Calculated properties

With LAK, we obtain for Ge1 Y1 Zn1 (P6_3/mmc) (r2SCAN lattice parameters and atomic positions) a product of bulk resistivity and electron mean free path for current along a, with constant mean free path of 34.1 ×10⁻¹⁶ Ω m², a (ρ₀λ)_c, constant mean free path of 55.4 ×10⁻¹⁶ Ω m² and a constant-mean-free-path ρλ (harmonic mean over the three principal axes) of 39.1 ×10⁻¹⁶ Ω m².
Calculations on the gas-phase dissociative electron attachment e⁻ + C6HF5 → C6HF4 (SMILES Fc1[c]cc(F)c(F)c1F) + F⁻ (parent molecule: pentafluorobenzene) with PBE0-D3(BJ)//ωB97X-D3(BJ) (remark: not checked against measurements) yield a thermochemical onset at 0 K of 2.01 eV.
Calculations on B on Si's site next to B on Si's site in alpha-quartz SiO2 (P3221) (charge -1, spin 1/2, about C1 symmetry, nucleus: O with 1 B at 1.43 Å and 1 Si at 1.59 Å, 2.4 Å from the atom with the most spin) with DFT-HSE06 yield a l = 1 component of the spin population in the atom's PAW sphere of 0.027 electrons.
Calculations on the ligand transfer F* + BCl3 → Cl* + BFCl2, which hands Cl to a top Hf atom (originally bonded to 6 F) on amorphous HfF4 (a-HfF4) (cell area 1.39 nm²) with ωB97M-V//r2SCAN+rVV10 (remark: r2SCAN+rVV10 missed its lab check on barriers; a lower path may exist; much of the barrier may be the way back from a partly reacted state; one site of one small amorphous model) yield an E_TS − E_separated reactants of -0.38 eV, a reverse barrier height referenced to the adsorbed products of 0.37 eV and a maximum energy climb along the path through desorption, from any state to a later one of 0.32 eV.